Compound & System & Method & Remark & Result \\
\hline
zinc and niobium co-doped GaN, hexagonal BN-like polymorph with planarity enforced, 25% and 12.5% of cation sites respectively & stress-free, one quasi-random Ga30Zn12Nb6N48 cell & LDA & not checked against measurements & cell length a 3.327 angstrom; unit-cell dimension along the c axis 4.667 angstrom \\
ferroelectric LiNbO$_{3}$ & substitutional indium impurity at the niobium site & DD-RSH-CAM & - & shortest In–O bond length, q = -3 2.07 angstrom; displacement of In from the lattice site in charge state -3 0.06 angstrom \\
aqueous [Ba(C2H4O7P2)(H2O)6]²⁻ & distorted capped square antiprismatic, singlet, ligand bound by 3 phosphoryl O, protonated at alcohol O; ligand, in any protonation state: 1-hydroxyethane-1,1-diphosphonate & ωB97M-V/SMD//B3LYP-D4 with no outer waters & - & highest Wiberg bond order from Ba to the ligand's phosphoryl O 0.06; Ba–O$_{w}$ Wiberg bond index (min) 0.03; Ba–H₂O Wiberg bond order (highest value) 0.04 \\
Ge & pair made of substitutional nitrogen and substitutional silicon, at the measured lattice, charge +1, C3v symmetry, local vibrational mode: the 3rd highest of 4, shared by the defect's N and Si, 2-fold degenerate & PBEsol & - & harmonic vibrational frequency (64-site supercell, single k-point) 308 cm⁻¹ \\